| compound | symmetry | case | functional | result |
|---|---|---|---|---|
| tetragonal Fe-Co-Ni compound Fe4CoNi15 | P4/mmm | - | SevenNet-0 (machine-learned potential) | incompressibility 178 GPa |
| tetragonal lanthanum scandium germanide (La2ScGe2) | P4/mbm | (100) face, film thickness 14.9 Å | BEEF-vdW | density of states within about 0.2 eV of the Fermi energy 0.924 states/eV per atom |